Computed values

formula, symmetry, system, functional, remark, result
one Mn adatom on the Al(111) surface biaxially compressed by 3%, -, -, r²SCAN+rVV10, -, "d_min(adatom–Al) at the lowest-energy adsorption site 2.63 angstrom; adsorption height at the most stable site, measured from the clean surface's topmost atom 2.03 angstrom; Bader charge in the ground-state adsorption site -0.06 e; adatom spin moment magnitude (Hirshfeld) at the preferred adsorption site 4.75 Bohr magnetons"
clean p(2×2)-reconstructed Si0.5Ge0.5(100) surface with asymmetric dimers, -, "Cl atom (bonded to Zr; one of 2 alike) of intact adsorbed ZrCl4, areal coverage of 0.82 per square nanometer", HSE06 ΔSCF on r²SCAN+rVV10 geometries, not checked against measurements; one random arrangement of the alloy, Cl 2p3/2 XPS chemical shift referenced to the Cl atom bonded to Zr in the free ZrCl4 molecule -2.61 eV
reaction of Nb(CH3O)F4 with CH3OH to form Nb(CH3O)2F3 and HF in the gas phase, -, -, r²SCAN-D4//ωB97X-D3(BJ), the same calculation in ωB97M-V missed its lab check on transition metals' reaction enthalpies, H(products) − H(reactants) at 298 K 18.2 kJ/mol
clean Mo(110), -, "N atom (bonded to 2 C and Si, and to Mo of the surface) of intact adsorbed SiH3(NEt2), areal coverage of 0.89 per square nanometer", RPBE ΔSCF on r²SCAN+rVV10 geometries, "not checked against measurements; at best metastable, as a reacted form is lower", "core-level N 1s binding-energy shift (relative to N bonded to 2 C and Si in gaseous SiH3(NEt2), after adding the adsorbate-free surface's work function) -0.77 eV"
diamond-cubic Ge, Fd-3m, "In on Ge's site next to S on Ge's site, at the measured lattice, charge +1, atom: S with 3 Ge at 2.46 to 2.47 Å and 1 In at 2.68 Å, part of the defect", DFT (r2SCAN), -, ground-state Bader charge of S -0.81 e
amorphous In-Ga-Zn-O (In:Ga:Zn = 2:3:1), -, "In atom (with a share of the trapped electrons; neighbours O at 2.17, 2.21, 2.23 and 2.28 Å; nearest metal In at 2.85 Å; 1.71 Å from the defect) at an O vacancy (charge 0; the missing O was bonded to 3 In and 1 Ga; nearest metals In at 1.7 Å, In at 2.3 Å, Ga at 2.5 Å, Ga at 2.8 Å and In at 2.8 Å)", DFT (r2SCAN), a learned potential made the glass, ns(defect) − ns(no defect) within the same atom's sphere 0.16
cubic Sc2O3, Ia-3, "Co on Sc's site, on the 8a site with 6 O neighbours at a mean 2.12 Å", hybrid DFT (HSE06), a charge may not be stable; the carriers may be the host's own; a further charge may be stable; this method missed its lab check, highest stable charge state 4 e
amorphous SiO2 with 2.1 OSiMe3 and 2.1 OH per nm², -, "surface Si atom (bonded to O and 2 C, and to O of the adsorbate; 1.8 Å below the adsorbate-free surface's top heavy atom) beside reacted O3 (turned into CH3O3 (with CH3 from the slab, on Si)), coverage 0.69 per nm²", r²SCAN ΔSCF on r²SCAN+rVV10 geometries, "its lab check passed, but had no case like this; one small patch, and a learned potential made the glass; the surface is metastable, as it has a lower form; other products may be lower", binding energy Eb of the silicon 2p3/2 level with respect to the vacuum level of the surface without adsorbates (calibrated to one measured line) 106.40 eV; Si 2p3/2 core-level shift with respect to the substrate line -1.99 eV; initial-state contribution to the Si 2p3/2 core-level shift relative to the substrate peak -1.72 eV; relaxation contribution to the Si 2p3/2 chemical shift with respect to the substrate peak -0.27 eV
the reaction Cu(CH3CH(CH2)CH3)* → Cu(CH3C(CH2)CH3)* + H* on Al/Cu-terminated θ-CuAl2(101), -, -, harmonic transition-state theory on RPBE//rev-vdW-DF2, a bond is so stretched that an adsorbate may be little more than its pieces, log₁₀ of the forward rate constant kf (s⁻¹) at 200 °C 4.6; log₁₀ of the forward rate constant kf (s⁻¹) at 300 °C 6.0; log₁₀ of the forward rate constant kf (s⁻¹) at 400 °C 7.0
h-BN, P63/mmc, "C on N's site next to Mg on B's site, at the measured lattice, charge +1, spin 1/2, about Cs symmetry, nucleus: Mg with 3 N at 2.01 to 2.10 Å and 1 C at 2.10 Å, part of the defect, 2.01 Å from the atom with the most spin", PBEsol on HSE06 geometries, the isotropic part lacks core polarization, ²⁵Mg isotropic hyperfine coupling constant 4.29 MHz; anisotropic ²⁵Mg hyperfine coupling constant b (A∥ = a + 2b) -0.10 MHz
ordered AlSb0.5As0.5, "P-4m2, tetragonal", "Sn replacing As, atomically ordered alloy", r²SCAN+rVV10 with HSE06 band edges, this method missed its lab check, q_min (lowest stable charge state) -1 e
amorphous In-Ga-Zn-O (In:Ga:Zn = 2:1:3), -, "Zn atom (bonded to 3 O; 3.77 Å from the defect) at an O vacancy holding two H (charge +2; as one H on metal and a hydroxyl; the missing O was bonded to 3 In and 1 Zn; nearest metals In at 2.1 Å, In at 2.1 Å, Zn at 2.5 Å, In at 2.6 Å and Zn at 3.2 Å)", LAK on r²SCAN geometries, such values missed their lab check; a learned potential made the glass, ⁶⁷Zn quadrupole coupling constant (C_Q) 50.8 MHz
a single Ir adatom on one layer of pseudomorphic Cu on Ir(111), -, -, r²SCAN+rVV10, it's partly embedded in the top layer; the added element's arrangement is assumed, ΔE for adatom–surface atom exchange -1.199 eV
clean Rh(111), -, "band of the rock of CH3 bonded to C (mixed with the C-C stretch of CH3 bonded to C; the 2nd highest in wavenumber of 3 such; one mode per cell) at the reacting site before the step Et* + H* → C2H6 (earlier: C2H6 dissociates at a bond to H), simulation cell of 1.0 nm²", r²SCAN+rVV10, -, contribution of the assigned motion to the band 62 %
amorphous In-Ga-Zn oxide (In:Ga:Zn = 1:4:1), -, "O atom (neighbours Ga at 1.81 Å (which has 4 O), Zn at 1.99 Å (4 O), In at 2.26 Å (5 O); 2.53 Å from the defect) at an O vacancy holding two H (charge 0; as two H on metals; the missing O was bonded to 1 In, 1 Ga and 1 Zn; nearest metals Zn at 2.1 Å, Ga at 2.2 Å, In at 2.6 Å, Ga at 2.8 Å and Zn at 3.1 Å)", LAK ΔSCF on r²SCAN geometries, not checked against measurements; a learned potential made the glass, O 1s core-level binding energy shift relative to the O average in the defect-free film -0.72 eV
"uncovered, distorted (100) face of TaN in its cubic phase", -, "surface Ta atom (bonded to 5 N, and to Se of the adsorbate; 0.6 Å below the adsorbate-free surface's top heavy atom) beside reacted H2Se (split into HSe (on Ta) and H (on N)), areal coverage of 0.65 per square nanometer", r²SCAN+rVV10, "the thin slab distorts; the surface is metastable, as it has a lower form; other products may be lower", shortest Ta–N bond length 2.23 angstrom; longest Ta–N bond 2.28 angstrom; d(Ta–Se_ads) 2.73 angstrom
amorphous In-Zn oxide (In:Zn = 1:5), -, "In atom (bonded to 4 O and 1 H; to 5 O without the defect; 1.89 Å from the defect) at an O vacancy with one H 2.6 Å away (charge +1; as H on metal; the missing O was bonded to 1 In and 3 Zn; the metals nearest to the vacant site are Zn at 2.4 Å, Zn at 2.6 Å, Zn at 2.7 Å, In at 2.9 Å and Zn at 3.1 Å)", DFT (r2SCAN), "not checked against measurements; a learned potential made the glass; includes a lasting rearrangement of the glass; without the cell's charged background, about 0.2 eV higher per unit of positive charge; with the core hole its sign may differ", initial-state In 1s core-level binding energy shift relative to the In average in the defect-free film 0.26 eV; initial-state In 1s core-level binding energy shift relative to the same atom in the defect-free structure 0.20 eV
transition state of the gas-phase ligand exchange Ti(CH3)2CpCl + Al(CH3)3 → Ti(CH3)3Cp + Al(CH3)2Cl, -, S = 0 pathway, ωB97X-D3(BJ), -, distance between the Al and Cl atoms of the bond being made 2.42 angstrom; Mayer bond order of the forming Al-Cl bond 0.40
regular Si-N bond near the nitrided SiO2/4H-SiC interface on the polar faces, -, "0.3 Å into the amorphous SiO2 from interface 1, the Si face, (0001), of 4H-SiC against nitrided SiO2, total charge 0, reaction: Si-N + NH3 → Si-NH2 + H-N", r²SCAN+rVV10, one path at one site in one model; not checked against measurements, energy of reaction (final minus initial state) 2.17 eV
the reaction Ru(CH2CHCHCH2)(CO)3* → Ru(CO)3* + CH2CHCHCH2* on Ru(0001) precovered with 1.9 CH2CHCHCH2 per nm², -, 1.59 nm² cell, RPBE//rev-vdW-DF2, -, "energy of the activated complex relative to the reactant in the gas phase -0.04 eV; transition-state destabilisation relative to the clean surface, both energies referenced to the gas (positive = less stable) 1.27 eV"
an N dangling bond (backed by three Ga) with added F near the interface of Si3N4 on the polar faces of GaN, -, "1.1 Å into the GaN from interface 2, the N face, (000-1), of GaN against Si3N4", hybrid DFT (HSE06), "one site in one model; the site was built around H, so may be tight; a lower structure may be missing; a nearby site is lower; a lower state of another sort isn't counted; not checked against measurements", "binding energy Eb referenced to an isolated F atom, positive for a bound state, with the defect charge unchanged at 0 2.58 eV; binding energy relative to an isolated F atom (positive if bound) with the Fermi level at the valence band maximum of GaN 2.58 eV"
HfSiO4, "I4_1/amd, tetragonal", "Al-P pair (Al_Si–P_Si), charge +1, spin 1/2, about Cs symmetry, nucleus: O with 1 Al at 1.81 Å and 2 Hf at 2.20 to 2.33 Å, with the most spin", hybrid DFT (HSE06), -, ¹⁷O A_iso -47.9 MHz; ¹⁷O dipolar hyperfine coupling T (A∥ = a_iso + 2T) -125 MHz; oxygen-17 quadrupole coupling constant (QCC) -14.5 MHz; EFG asymmetry parameter η 0.18; ∫(ρ↑ − ρ↓) dV over the atom's Voronoi cell 0.844 electrons; local s-channel spin population (PAW-sphere projection) 0.012 electrons
wurtzite ZnO(0001) thin-film capacitor with its top and bottom Mo(110) electrodes shorted together, -, "8 cation planes, bcc Mo electrodes strained to the film, single domain", PBEsol with a finer k-mesh on r²SCAN+rVV10 geometries, "the same calculation in r2SCAN+rVV10 missed its lab check; an interface reacted; carriers spilled into the film in r2SCAN+rVV10, so barriers and fields reflect a pinned band edge, not the interface; includes any change in the interface's bonding", change in the interfacial barrier EC − EF on ferroelectric switching (P away from minus toward the electrode) -0.08 eV
diamond cubic Si, Fd-3m, "Au on Si's site next to In on Si's site, charge 0, spin 1, about C3v symmetry, nucleus: Si with 4 Si at 2.35 to 2.36 Å, 5.72 Å from the atom with the most spin, mean of 3 alike", PBEsol on HSE06 geometries, the ground state is unsure; the isotropic part lacks core polarization, isotropic part of the ²⁹Si hyperfine tensor -5.15 MHz; axial spin-dipolar term b of the ²⁹Si A-tensor (A∥ = a_iso + 2b) -1.38 MHz
a Ga dangling bond (backed by two As and one O) near the interface of Al2O3 on cation-terminated In0.5Ga0.5As(001), -, "0.5 Å into the In0.5Ga0.5As from interface 1, the upper cation-terminated (001) face of In0.5Ga0.5As against Al2O3, total charge 0, reaction: Ga-H + HF → Ga-F + H2", hybrid DFT (HSE06), one path at one site in one model; not checked against measurements, energy barrier from the initial state to the transition state 0.47 eV; activation energy of the reverse reaction 0.95 eV; energy of reaction (final minus initial state) -0.48 eV
beta-Si3N4, -, "Al-C pair (Al_Si–C_Si), net spin moment: 1 μB for charge -2, 0 μB for charge -3", HISS, the pair isn't bound at some charges, offset ΔQ of the potential energy curve minima for charge states -2 and -3 2.37 amu^½ Å; largest shift in atomic position between the relaxed -2 and -3 charge states 0.40 angstrom
CoAl, "Pm-3m, cubic", "He_i migration, highest saddle point along the three-dimensional migration path, He adjacent to 1 Al and 1 Co", DFT (r2SCAN), "run without spin, though r2SCAN would give the crystal moments", minimum He-Al distance 1.58 angstrom; minimum He-Co distance 1.59 angstrom; distance between the He atom and the closest Al site of the perfect lattice 1.20 angstrom; helium hopping distance 1.99 angstrom
exchange reaction SnH2Cl2(g) + SiH4(g) → SnH3Cl(g) + SiH3Cl(g), -, -, transition-state theory with Eckart tunneling on PBE0-D3(BJ)//ωB97X-D3(BJ), not checked against measurements, base-10 logarithm of the limiting high-pressure rate constant k∞ in cm³ molecule⁻¹ s⁻¹ at 100 °C -30.4; base-10 logarithm of the limiting high-pressure rate constant k∞ in cm³ molecule⁻¹ s⁻¹ at 200 °C -26.7; base-10 logarithm of the limiting high-pressure rate constant k∞ in cm³ molecule⁻¹ s⁻¹ at 300 °C -24.3; base-10 logarithm of the limiting high-pressure rate constant k∞ in cm³ molecule⁻¹ s⁻¹ at 400 °C -22.5
"indium zinc oxide (amorphous, 2 In per 1 Zn)", -, "In atom (bonded to 5 O at 2.10 to 2.23 Å), quenched structure 8, no defects", r²SCAN with semicore states, "such values missed their lab check, which had only other elements; a learned potential made the glass", ¹¹⁵In quadrupole coupling C_Q (eQV_zz/h) 305 MHz
"one lead atom on an unsupported, defect-free monolayer of 1H-MoSe2", -, -, r²SCAN+rVV10, this method missed its lab check, "binding energy at the most stable site, relative to the free atom (positive = bound) 1.05 eV; saddle-point energy for passing through, measured from the free-atom limit 4.47 eV; adsorption energy at the most stable site relative to bulk Pb, negative if more stable than the bulk 2.05 eV; E_f of the penetration transition state (μ_Pb = bulk Pb) 7.57 eV"
amorphous Ga-Zn oxide (Ga:Zn = 5:1), -, "O atom (bonded to 3 Ga and 1 Zn; 2.55 Å from the defect) at an O vacancy with one H 2.9 Å away (charge -1; as H on metal; the missing O was bonded to 3 Ga; the metals nearest to the vacant site are Ga at 1.5 Å, Ga at 1.6 Å, Ga at 2.1 Å, Ga at 3.1 Å and Ga at 3.5 Å)", HSE06 on r²SCAN geometries, such values missed their lab check; a learned potential made the glass; metals trap two of the electrons, ¹⁷O quadrupole coupling constant (C_Q) 2.35 MHz
amorphous In-Ga-Zn-O (In:Ga:Zn = 1:1:2), -, "O atom (of a hydroxyl; neighbours In at 2.18 Å (which has 6 O), In at 2.19 Å (6 O); H at 0.970 Å; 0.97 Å from the defect) at interstitial H (charge +1; as a hydroxyl; nearest metals In at 2.7 Å, In at 2.8 Å, Zn at 2.9 Å, Zn at 2.9 Å and Ga at 3.1 Å)", DFT (r2SCAN), "not checked against measurements; a learned potential made the glass; without the cell's charged background, about 0.2 eV higher per unit of positive charge; with the core hole its sign may differ", initial-state O 1s core-level binding energy shift relative to the O average in the defect-free film 0.31 eV; initial-state O 1s core-level binding energy shift relative to the same atom in the defect-free structure 0.68 eV